First-principles data

At the DFT (PBEsol) level, a sheet of AsSbSeTe2 (isotropic in-plane strain of +1.5%) shows an ionization energy of 5.06 eV. According to r2SCAN+rVV10, ordered Si0.25Ge0.75 [P-4m2, no. 115] has a volume of 21.9 Å³/atom.